Computed values

[MEAM (force field)] MnFe2Co2 (space group P-1): Hill-averaged shear modulus GH = 65.68 GPa, VRH Young's modulus = 176.7 GPa, highest zone-center phonon frequency of the computed cell = 299.2 cm⁻¹, energy relative to the composition-weighted average of MnFe₄ and MnCo₄ in their C2/m forms = -56.97 meV per atom, Poisson's ratio (Hill) = 0.345, longitudinal wave speed cL in a polycrystal = 5.837 km s⁻¹
[MACE-MPA-0 (machine-learned potential)] Sr₃EuMg₄Bi₈ (space group #38): V/N = 32.3 Å³ per atom